First-principles data

(V_O + N) near the interface of amorphous SiO2 with overlying monoclinic HfO2(001), defect depth 0.5 Å from interface 2, host m-HfO2
functional: TASK
remark: one site in one model; involves a charge at which the stack's own anions bond to each other; the same calculation in HSE06 missed its lab check
Fermi level above the monoclinic HfO2 VBM at which charge states +2 and +1 have equal formation energy: 0.37 eV
Fermi level above the monoclinic HfO2 VBM at which charge states +2 and 0 have equal formation energy: 0.43 eV
Fermi level above the monoclinic HfO2 VBM at which charge states +1 and 0 have equal formation energy: 0.48 eV